Simulation summary

the reaction MoHCp(CO)3* → MoH(cyclo[CCHCHCHCH])(CO)3* + H* on Mo(110) precovered with 1.7 (Cp) per nm², 1.75 nm² cell | harmonic transition-state theory on optB88-vdW//rev-vdW-DF2 (remark: the same calculation in rev-vdW-DF2 missed its lab check on clean surfaces' barriers; the barrier may be too high, as the path starts above the reactants' lowest state; may be too fast, as any rise to the separated fragments isn't counted) | log10 of the reactive uptake coefficient at 300 °C, excluding site blocking by the layer 0.0
N2H4(a) → NH2NH(a) + H(a) on Ru(10-15) precovered with 2.2 trimethylenemethane/nm², 1.35 nm² cell, tmm: trimethylenemethane | harmonic transition-state theory on optB88-vdW//rev-vdW-DF2 (remark: the same calculation in rev-vdW-DF2 missed its lab check on clean surfaces' barriers; the layer has a lower arrangement that the search missed; counts from the reactant's rearranged layer; the search may have missed a lower arrangement of the layer; any barrier to entering the layer is left out) | log10 of the reactive uptake coefficient at 300 °C, excluding site blocking by the layer 0.0